{"formula": "Ge", "sg": "P63/mmc", "xc": "LDA (VWN)", "calculated energy gap [eV]": 0.00}
{"formula": "scandium copper indium oxide (ScCu₃In₂O₆)", "sg": "C2/m, no. 12", "xc": "GGA-PBE", "remark": "doubtful", "hole effective mass (harmonic mean over directions) [mₑ]": 3.176}
{"formula": "yttrium indium nitride (Y₃In₂N₅)", "sg": "R3̄m, no. 166", "case": "zinc on the indium site (Zn_In), 1 in 6", "xc": "GGA-PBE", "unit-cell edge length a [Å]": 3.447, "c [Å]": 40.54, "mean dopant-site bond length (CN = 6) [Å]": 2.400, "relative change in volume per atom [%]": -0.834}
{"formula": "silver indium gallium selenide (Ag₂InGaSe₄)", "sg": "I4̄, no. 82", "case": "(1 0 0)-oriented surface, 15.0 Å film", "xc": "r²SCAN+rVV10", "electron affinity χ [eV]": 5.25}
{"formula": "CdS₂Se₂Zn₃", "sg": "P3m1, no. 156", "case": "neutral selenium-site vacancy (V_Se) (next to 3 Cd and 1 Zn), 32-atom cell, from the pure elements", "xc": "GGA-PBEsol", "formation energy [eV]": 1.53}
{"formula": "zirconium selenide (ZrSe₃)", "sg": "P2₁/m, no. 11", "case": "freestanding sheet, 2 layers", "xc": "DFT-LDA", "work function Φ [eV]": 5.50}
{"formula": "Fe-Co-Ni compound Fe₂CoNi", "sg": "P4/mmm, no. 123", "case": "(1 1 0)-oriented surface, 3.4 Å film", "xc": "vdW-DF-C09", "remark": "doubtful: it includes the strain energy of another functional's geometry", "surface energy σ [J m⁻²]": 3.27}
{"formula": "vanadium tin molybdenum oxide (V₂SnMoO₈)", "sg": "Immm, no. 71", "xc": "DFT-LDA", "calculated energy gap [eV]": 0.00}
{"formula": "W", "sg": "Im-3m", "case": "(110) surface, 4.5 Å film", "xc": "WC", "remark": "doubtful: it includes the strain energy of another functional's geometry", "surface energy σ [J m⁻²]": 3.34, "observed": "W (Im-3m): mean surface energy = 2.9 J/m² (crystal-vapor)"}
{"formula": "potassium manganese sulfide (KMnS₂)", "sg": "C2/c, no. 15", "xc": "SevenNet-0 (machine-learned potential)", "softest optical mode frequency at q = 0 (negative if unstable) [cm⁻¹]": 32.11}
{"formula": "indium gallium aluminum phosphide (In₂GaAlP₄)", "sg": "Cm, no. 8", "case": "(0 1 0)-oriented surface, 4.0 Å film", "xc": "r2SCAN meta-GGA", "calculated energy gap [eV]": 2.25, "observed": "bulk Al0.25Ga0.25In0.5P (alloy, F-43m): band gap = 2.25 eV (disordered alloy, at direct-indirect crossover composition)"}
{"formula": "magnesium cobalt fluoride (MgCoF₄)", "sg": "Cmmm, no. 65", "case": "(0 1 0)-oriented surface, 9.9 Å film", "xc": "GGA-PBEsol", "mean nearest-neighbor separation [Å]": 1.972, "film thickness t from the outermost nuclear positions [Å]": 9.195, "shortest interatomic contact [Å]": 1.916}
{"formula": "Hf-Zr compound HfZr", "sg": "P6̄m2, no. 187", "case": "(112̄0)-oriented surface, 7.9 Å film", "xc": "WC", "remark": "doubtful: it includes the strain energy of another functional's geometry", "surface energy σ [J m⁻²]": 1.90}
{"formula": "CuSnO2", "sg": "P4mm", "case": "sheet, 1 layer", "xc": "DFT-LDA", "D(E) averaged from about 0.2 eV below to about 0.2 eV above EF [states/eV per atom]": 0.224}
{"formula": "HgN₂Si", "sg": "R3m, no. 160", "xc": "PBE+D3", "remark": "doubtful: the average over energy may be far from the value at the Fermi level itself, and can even change the other way", "D(E) averaged from about 0.4 eV below to about 0.4 eV above EF [states/eV per atom]": 0.094}
{"formula": "AlAs₃BGa", "sg": "P3m1, no. 156", "xc": "GGA-PBE", "V/N [Å³ per atom]": 20.3}
{"formula": "indium aluminum phosphide (InAlP₂)", "sg": "P3m1, no. 156", "xc": "MACE-MPA-0 (machine-learned potential)", "V/N [Å³ per atom]": 23.6}
{"formula": "strontium tin oxide (SrSnO₂)", "case": "freestanding sheet", "xc": "GGA-PBE", "remark": "doubtful", "IP [eV]": 1.21}
{"formula": "tantalum tungsten sulfide (TaWS₄)", "sg": "P6̄m2, no. 187", "case": "vanadium on the tantalum site, 1 in 4", "xc": "GGA-PBEsol", "D(E) averaged from about 0.4 eV below to about 0.4 eV above EF [states/eV per atom]": 0.345, "net magnetic moment of the simulation cell (spin only) [Bohr magnetons]": 0.000, "highest spin moment of any atom [Bohr magnetons]": 0.000}
{"formula": "Al₃B₂GaN₆", "sg": "Cm, no. 8", "case": "neutral boron-site vacancy (V_B) (site 2 of 2), 36-atom cell", "xc": "GGA-PBEsol", "net magnetic moment of the simulation cell (spin only) [Bohr magnetons]": 1, "highest spin moment of any atom [Bohr magnetons]": 0.311}
{"formula": "Cd2HgS2Se", "sg": "P3m1", "case": "neutral H interstitial, 24-atom cell, from the pure elements", "xc": "PET-MAD-S 1.6 (machine-learned potential)", "formation energy [eV]": 0.68}
{"formula": "tetragonal BiOCl", "sg": "P4/nmm", "xc": "HSE06@PBE", "calculated energy gap [eV]": 3.63, "observed": "band gap = 3.19 eV"}
{"formula": "Ge₄Si₃Sn", "sg": "P4̄3m, no. 215", "xc": "HSE06 hybrid DFT", "calculated energy gap [eV]": 0.74}
{"formula": "CuPt-ordered In2AsSb", "sg": "R3m", "case": "(11-20) surface, 4.5 Å film", "xc": "GGA-PBEsol", "IP [eV]": 4.96}
{"formula": "titanium tungsten antimonide (Ti₃W₃Sb₂)", "sg": "R32, no. 155", "case": "neutral titanium antisite on the antimony site (Ti_Sb), 32-atom cell, from the pure elements", "xc": "r2SCAN meta-GGA", "remark": "doubtful: it includes the strain energy of another functional's geometry", "formation energy [eV]": 0.60}
{"formula": "laitakarite (Bi₄Se₃)", "xc": "rev-vdW-DF2", "calculated highest occupied to lowest unoccupied eigenvalue gap [eV]": 0.076}
{"formula": "tungsten molybdenum nitride (WMoN)", "sg": "R3m, no. 160", "case": "(112̄0)-oriented surface, 5.7 Å film", "xc": "r2SCAN meta-GGA", "remark": "doubtful: it includes the strain energy of another functional's geometry", "surface energy σ [J m⁻²]": 2.92}
{"formula": "Li-Rh-Ga compound Li₂RhGa", "sg": "F4̄3m, no. 216", "case": "neutral lithium-site vacancy (V_Li) (next to 4 Li and 4 Rh), 32-atom cell", "xc": "GGA-PBEsol", "D(E) averaged from about 0.4 eV below to about 0.4 eV above EF [states/eV per atom]": 0.329}
{"formula": "α-Bi₂Mg₃ (112̄0) surface", "case": "9.4 Å film", "xc": "GGA-PBE", "electron affinity χ [eV]": 4.01}
{"formula": "YCd4SbS3O", "sg": "Pmmm", "xc": "MACE-MPA-0 (machine-learned potential)", "ΔHf [eV per atom]": -0.77}
{"formula": "CHf₂N", "sg": "P2/m, no. 10", "xc": "r2SCAN meta-GGA", "unit-cell edge length a [Å]": 5.600, "b [Å]": 3.238, "c [Å]": 7.922}
{"formula": "titanium platinum silicide (TiPtSi)", "sg": "F4̄3m, no. 216", "case": "(1 1 0)-oriented surface, 6.3 Å film", "xc": "optB88-vdW", "remark": "doubtful: it includes the strain energy of another functional's geometry", "surface energy σ [J m⁻²]": 2.33}